First-principles data

compound; space group; case; functional; remark; result; experiment
Ag2Pt2Ga; Immm; -; PET-MAD-S 1.6 (machine-learned potential); -; lowest optical phonon at the zone centre (negative if imaginary) 37.93 cm⁻¹; -
CaV2O6; C2/m; -; HSE06; -; calculated smallest direct gap 4.619 eV; -
rock-salt YSe; -; uniaxial [001] strain of +1.6%; LAK; -; "density of states within about 0.2 eV of the Fermi level 0.519 states/eV per atom; mean Fermi velocity 8.093 10⁵ m/s; energy relative to the unstrained cell 3.066 meV/atom; uniaxial stress, positive in tension 2.620 GPa"; -
SrB6; Pm-3m, cubic; uniaxial [110] strain of -0.75%; PBEsol; -; volume 10.3 Å³/atom; -
GeC; P6_3/mmc, hexagonal; -; evGW0@r2SCAN; -; calculated smallest direct gap 1.037 eV; -
ε-SnAg3; Pmmn, orthorhombic; -; RPA@r2SCAN; -; energy of formation -0.01 eV/atom; formation enthalpy = -16.8 kJ/mol (298 K)
cinnabar CdTe; P3_121, trigonal; +3.6% [11-20]/[0001] shear strain; HSE06; -; calculated band gap 0.86 eV; unstrained CdTe (sphalerite, F-43m): band gap = 1.5 eV (at Γ)
AlCo3MoTa3; P-6m2, hexagonal; -; EAM (force field); "doubtful: it relaxed to a cell whose proportions differ from the given one's by over 8%; without LO-TO splitting"; top optical phonon 309 cm-1; -
BiInCs2Br6; Fm-3m, cubic; -1% (001) biaxial strain; HSE06; -; calculated band gap 1.18 eV; -
SnAuSb; F-43m, cubic; -; PBEsol; -; volume 25.3 Å³/atom; -
Ir2HfY; P4/mmm, tetragonal; -; SOGGA; -; elastic Debye temperature 255.6 K; -
AlAgSr2; P2_1/m, monoclinic; -; PET-OMat-S (machine-learned potential); doubtful: it relaxed to a cell whose proportions differ from the given one's by over 8%; bulk modulus 27 GPa; -
BaSrBi4O12; C2/m; +1.6% biaxial strain in the (001) plane; PET-OMat-S (machine-learned potential); -; volume 17.8 Å³/atom; -
Co4FeCr3; I4/mmm, tetragonal; -3% (001) biaxial strain; r²SCAN; doubtful; net moment 0.00 μB/atom; -
PdPt2CoSc4; R-3m, rhombohedral; -; MACE-MPA-0 (machine-learned potential); without LO-TO splitting; top optical phonon 234 cm-1; -
Sn2Si7C; R3m, rhombohedral; -; r²SCAN; -; density of states within about 0.2 eV of the Fermi level 0.096 states/eV per atom; -
C5H8F4N2O; C2/c, monoclinic; +1.5% (001) biaxial strain; DD-r2SCANH; -; calculated smallest direct gap 9.440 eV; -
PdPtCoY4; P2/m, monoclinic; -; PBEsol; -; bulk modulus 88 GPa; -
Bi2ZnTe; R3m, rhombohedral; cell parameters taken from ZnSb2Te; PET-OMAD-S+D3(BJ) (machine-learned potential); -; bulk modulus 58 GPa; -
Al6Se5S; P3m1, trigonal; under 1.5 GPa pressure; r2SCAN+D4; -; hole mass (harmonic mean over directions) 0.459 m_e; -
chalcopyrite CdSiAs2; I-42d, tetragonal; +2% [001] uniaxial strain, lateral dimensions fixed; r²SCAN; -; calculated smallest direct gap 0.970 eV; CdSiAs2 (chalcopyrite, I-42d): band gap = 1.52 eV (300 K, direct, undoped)
Pb5In7; Pmm2, orthorhombic; -; r²SCAN; -; "lattice constant a 3.341 Å; lattice constant b 10.47 Å; lattice constant c 9.805 Å; density 8.904 g/cm³; mean distance to the nearest neighbour 3.337 Å; shortest distance from In to its first shell of neighbours 3.327 Å"; -
TiNb2Ba3O9; P-3m1, trigonal; -; r²SCAN; -; "elastic constant C33 315.1 GPa; elastic constant C44 107.4 GPa; Poisson's ratio (Hill average) 0.256; longitudinal speed of sound in a polycrystal 7.011 km/s; transverse speed of sound in a polycrystal 4.017 km/s; elastic Debye temperature 558.7 K"; -
CdTeMoO6; P-42_1m, tetragonal; -; HSE06; -; calculated band gap 4.33 eV; band gap = 3.59 eV (tetragonal)
Hf3C2Sb; P63/mmc; -0.75% biaxial strain in the (0001) plane; r²SCAN; -; volume 15.4 Å³/atom; -
Fe3Re13; Amm2, orthorhombic; cell parameters taken from Mn13Fe3; PBEsol+DMFT; -; "largest lasting moment of a d shell in the paramagnet 0.201 μB; largest instantaneous moment of a d shell 1.667 μB; mass enhancement of the quasiparticles 1.107"; -
CoNa2Se2; Ibam, orthorhombic; parallel spin configuration; LDA; doubtful; volume 20.1 Å³/atom; -
NiPt2Fe3; P3m1, trigonal; -; optB86b-vdW; doubtful: it includes the strain energy of another functional's geometry; energy of formation 0.01 eV/atom; -
Sc3Hf3MnTeSe; P-6; no spin; HSE06; -; calculated band gap 0.00 eV; -
W2SnS6; P3m1; -1% biaxial strain in the (0001) plane; HSE06+D3(BJ); -; calculated smallest direct gap 1.976 eV; -
Ga2BN3; Imm2, orthorhombic; under 7.5 GPa pressure; HSE06; -; mean electron mass 0.38 m_e; -
Ca2SnGeO6; I4/m; -; r²SCAN; -; energy of formation -2.48 eV/atom; -